Computed values

Compound  Space group  Functional  Transverse acoustic velocity v_T in polycrystalline form [km/s]  θ_D^el [K]
Zr2SiGeO8  I-4  DFT (PBEsol)  4.130  636.9
orthorhombic Al1 Ca2 Ga3 Zn4  C222, #21  PET-OMAD-S (machine-learned potential)  2.572  322.5
trigonal Co3 Fe2 Sn1  P-3m1, #164  DFT (PBEsol)  2.751  398.2
monoclinic Cr1 Ga2 N3  C2/m, #12  DFT (PBEsol)  4.623  729.4
monoclinic Al4 Ge1 O8  C2/m, #12  DFT (PBEsol)  5.009  771.0
monoclinic Al2 Ba3 In3 Pt3 Zn1  Cm, #8  PET-OMat-S (machine-learned potential)  1.608  178.1
orthorhombic Al1 Hf2 N1  Immm, #71  HSE06 hybrid DFT  3.008  396.6
orthorhombic Ir1 Pt1 W2  Cmmm, #65  DFT (PBEsol)  3.027  407.4
monoclinic La3 O12 Si2 Y2  C2/m, #12  DFT (PBEsol)  3.361  474.1
rhombohedral B6 Mn1 Ti2  R-3m, #166  DFT (PBEsol)  6.625  1079
Y2ScAlN4  Pmmm  DFT (PBEsol)  5.010  713.8
tetragonal Al2 Ca6 Cd1 Mg3  I4mm, #107  PET-MAD-S 1.6 (machine-learned potential)  2.803  302.0
monoclinic Au3 Pd5 Pt4  Cm, #8  EAM (force field)  1.654  224.5
Sr4Sn2Si3Ge  Cm  PET-OMat-S (machine-learned potential)  2.312  252.4
trigonal Al2 Ga1 In3 P6  P3m1, #156  DFT (PBEsol)  3.079  360.4
LuAgSe2  P2/m  DFT (PBEsol)  1.664  191.7
hexagonal Pt1 Si1 Ti1  P63mc, #186  DFT (PBEsol)  2.751  371.4
trigonal In1 Lu2 Mg2 Y1  P3m1, #156  MACE-MPA-0 (machine-learned potential)  2.027  227.0
tetragonal Al4 As3 Ga1 P2  I-4m2, #119  DFT (PBEsol)  3.480  412.6
monoclinic Hf1 P6 Y3 Zr2  C2/m, #12  PET-MAD-S 1.6 (machine-learned potential)  3.325  402.3
monoclinic Cd3 Hg1 S1 Te4 Zn1  Cm, #8  MACE-MPA-0 (machine-learned potential)  1.577  164.0
monoclinic Mg1 S1 Se1 Te1 Zn2  C2, #5  PET-MAD-S 1.6 (machine-learned potential)  2.372  271.1
tetragonal Ba2 Co1 Li2 O2 Se2  I4/mmm, #139  DFT (PBEsol)  2.637  331.9
Na2Ga2OSe3  C2  DFT (PBEsol)  1.741  207.5
Cs2BaCaZnSe4  Cm  PET-OMAD-S (machine-learned potential)  1.387  140.6
orthorhombic Al5 Ga1 P6  Pmm2, #25  DFT (PBEsol)  4.212  510.6
BaSr2La3N3O3  Cm  MACE-MPA-0+D3(BJ) (machine-learned potential)  2.897  363.5
orthorhombic B2 Re1 V1  Amm2, #38  HSE06 hybrid DFT  4.485  703.7
monoclinic Ba2 Br2 Hg1 O1 S1  Cm, #8  HISS+SOC  1.518  160.4
monoclinic Ba6 S2 Se3 Te1  C2/m, #12  DFT (PBEsol)  2.137  216.1
monoclinic Pd2 Rb4 S1 Se3  Cm, #8  HSE06 hybrid DFT  1.750  189.0
monoclinic Ba2 Br1 Cl3 H2  Pm, #6  PET-OMat-S (machine-learned potential)  1.610  179.8